Computed values

PBEsol predicts that a sulfur substitutional on nitrogen in hexagonal Mo1 N1 [P63/mmc] (substituted fraction x = 1/16) has a lattice constant a of 2.859 Å, a lattice constant c of 11.39 Å, a mean distance from the doped site to its 6 nearest neighbours of 2.294 Å and a change in volume per atom of 2.799 %.
LDA+SOC gives a sheet of GeBi2Te4 [R3m] (1 layer) (remark: doubtful: it includes the strain energy of another functional's geometry) a formation energy of -0.02 eV per atom.
PBEsol predicts that the neutral thorium vacancy in orthorhombic C1 Fe2 Si1 Th1 [Cmcm] (30-atom host supercell) has a mean outward shift of the defect site's first shell of neighbours of 0.025 Å and a largest shift of a host atom of 0.229 Å.
PBEsol predicts that rhombohedral Bi1 O6 Ru2 Ti1 [R3] has a formation energy of -1.43 eV per atom.